Crystal, Method, TS Ir···C distance (bond cleavage) [Å], Magnitude of the TS imaginary frequency with the slab atoms held fixed [cm^-1], net atomic Bader charges summed over the adsorbate in the transition state [e], Change in forward activation energy on including zero-point energy [eV]
Ir(CH₂CH)(C₂H₄)* → Ir(C₂H₄)* + CH₂CH* on Ir(100), rev-vdW-DF2, 2.53, 170, -0.20, -0.06